Calculated properties

compound, space group, system, functional, remark, formation enthalpy [eV]
TlSe-type InGaSe2, I4/mcm, "neutral Ga-on-Se antisite, 32-atom cell, from the pure elements", DFT (PBEsol), -, 2.34
Al₇GaN₈, "Amm2, No. 38", "neutral Al-site vacancy (V(Al)) (site 3 of 5), 48-atom simulation cell, with respect to the elemental phases", r2SCAN+D3(BJ)-ATM, -, 8.66
InYSe₂, "R3̄m, No. 166", "neutral H interstitial defect (Hᵢ), 28-atom simulation cell, with respect to the elemental phases", DFT (PBEsol), -, 1.00
Al₃CuRu₂, "P4/nmm, No. 129", "neutral C interstitial defect (Cᵢ), 24-atom simulation cell, with respect to the elemental phases", DFT (r2SCAN), -, 3.35
AlCd₂LiSe₄, "I4̄, No. 82", "neutral Al-site vacancy (V(Al)), 40-atom simulation cell, with respect to the elemental phases", SevenNet-0 (machine-learned potential), -, 4.52
Pt₃Ti₂Zr₃, "P6₃/mcm, No. 193", "neutral Pt-site vacancy (V(Pt)), 32-atom simulation cell, with respect to the elemental phases", DFT (PBEsol), -, 4.21
W₈NbTa₃, "P3m1, No. 156", "neutral Nb antisite on the Ta site (Nb(Ta)) (next to 8 W), 36-atom simulation cell, with respect to the elemental phases", DFT (r2SCAN), -, 0.10
MnRbO₂, "P1̄, No. 2", "neutral O-site vacancy (V(O)) (site 4 of 6), 24-atom simulation cell, with respect to the elemental phases", DFT (r2SCAN), "not the ground state; doubtful: the run may have ended in a false, metastable or unconverged electronic or spin state", 4.45
Nb3V2C2N3, P3m1, "neutral N vacancy (next to 6 Nb), 40-atom cell, from the pure elements", MACE-MPA-0 (machine-learned potential), -, 2.64
K2Cd2STe2, C2/m, "neutral Te interstitial, 28-atom cell, from the pure elements", SevenNet-0 (machine-learned potential), -, 0.57
LaNa₂KCl₆, "R3, No. 146", "neutral La antisite on the Na site (La(Na)) (site 1 of 2), 30-atom simulation cell, with respect to the elemental phases", DFT (PBEsol), -, 1.32
Ti3MoNi2, P4/mmm, "neutral Ti-on-Ni antisite, 24-atom cell, from the pure elements", DFT (LDA), doubtful: it includes the strain energy of another functional's geometry, 0.77
ScY₃O, "Pm3̄m, No. 221", "neutral Sc-site vacancy (V(Sc)), 35-atom simulation cell, with respect to the elemental phases", SevenNet-0 (machine-learned potential), -, 0.39
Sc4GaC2Bi, P-6m2, "neutral Sc vacancy (site 1 of 2), 32-atom cell, from the pure elements", hybrid DFT (HSE06), doubtful: it includes the strain energy of another functional's geometry, 5.24
ZrIn3, I4/mmm, "neutral H interstitial, 36-atom cell, In-rich", DFT (r2SCAN), -, 0.36
ZnHg₂Cd₃S₆, "P3m1, No. 156", "neutral Hg-site vacancy (V(Hg)) (site 2 of 2), 48-atom simulation cell, with respect to the elemental phases", r2SCAN-L, doubtful: it includes the strain energy of another functional's geometry, 2.15
MoNbO₄, "I4̄m2, No. 119", "neutral Mo-site vacancy (V(Mo)), 30-atom simulation cell, with respect to the elemental phases", WC, doubtful: it includes the strain energy of another functional's geometry, 2.02
AlSc₇N₈, "Pmmm, No. 47", "neutral N-site vacancy (V(N)) (site 3 of 4), 32-atom simulation cell, with respect to the elemental phases", DFT (PBEsol), -, 3.68
Sr4PdZn3, Pmm2, "neutral Zn interstitial, 32-atom cell, from the pure elements", rMS-RPBEl, doubtful: it includes the strain energy of another functional's geometry, 0.91
B8 AlP, -, "neutral native P interstitial (Pᵢ), 48-atom cell, P-rich growth conditions", MACE-MPA-0 (machine-learned potential), -, 2.16
CuAg₅Sc₆, "Immm, No. 71", "neutral O interstitial defect (Oᵢ), 24-atom simulation cell, with respect to the elemental phases", MACE-MPA-0 (machine-learned potential), -, -4.44
La₂Ca₃, "R3̄m, No. 166", "neutral Ca-site vacancy (V(Ca)) (next to 9 Ca and 3 La), 35-atom cell, Ca-rich growth conditions", DFT (r2SCAN), -, 1.28
Ga2AlN3, P-4m2, "neutral H interstitial, 48-atom cell, from the pure elements", DFT (PBEsol), -, 2.83
Pt₉Mg₂Ca, "R3̄m, No. 166", "neutral Mg-site vacancy (V(Mg)), 36-atom simulation cell, with respect to the elemental phases", hybrid DFT (HSE06), doubtful: it includes the strain energy of another functional's geometry, 2.66
Co₄ScMgB₄, "P4/mmm, No. 123", "neutral B-site vacancy (V(B)) (site 1 of 2), 40-atom simulation cell, with respect to the elemental phases", DFT (r2SCAN), -, 2.15
Zr₃Hf₄C₇, "R3m, No. 160", "neutral Hf-site vacancy (V(Hf)) (site 2 of 4), 42-atom simulation cell, with respect to the elemental phases", PET-MAD-S 1.6 (machine-learned potential), -, 9.38
vacancy-ordered double perovskite ZrCs₂Cl₆, -, "neutral Cs-site vacancy (V(Cs)), 36-atom simulation cell, with respect to the elemental phases", DFT (PBEsol), -, 5.64
MnAg₂GeTe₄, "I4̄2m, No. 121", "neutral Te antisite on the Mn site (Te(Mn)), 32-atom simulation cell, with respect to the elemental phases", PET-OMat-S (machine-learned potential), -, 1.43
Co₄TaZr, "F4̄3m, No. 216", "neutral Co-site vacancy (V(Co)), 24-atom simulation cell, with respect to the elemental phases", MACE-MPA-0 (machine-learned potential), -, 2.13
Bi₃Pd₂Ba, "R3̄m, No. 166", "neutral H interstitial defect (Hᵢ), 24-atom simulation cell, with respect to the elemental phases", DFT (LDA), doubtful: it includes the strain energy of another functional's geometry, 0.92
Ag₂Au₃Sr, "P6/mmm, No. 191", "neutral Ag antisite on the Au site (Ag(Au)), 36-atom simulation cell, with respect to the elemental phases", DFT (PBEsol), -, 0.29
FeMoV₂, "P4/mmm, No. 123", "neutral vanadium-site vacancy (v(V)), 32-atom simulation cell, with respect to the elemental phases", vdW-DF2, doubtful: it includes the strain energy of another functional's geometry, 1.90